Calculations on lead-site platinum in Pb2ZrTiO6 (PZT 50/50) (R3m, no. 160) (lattice site of multiplicity 3 and Wyckoff letter a, bonded to 9 O, bond lengths averaging 2.77 Å) with HSE yield a nearest-neighbour distance d_NN of Pt (neighbour: O), charge +4 of 1.91 Å, an off-center displacement of Pt (charge state +4) of 1.57 Å, a nearest-neighbour distance d_NN of Pt (neighbour: O), charge +2 of 2.01 Å, an off-center displacement of Pt (charge state +2) of 1.98 Å, a nearest-neighbour distance d_NN of Pt (neighbour: O), charge 0 of 2.02 Å and an off-center displacement of Pt (charge state 0) of 1.51 Å.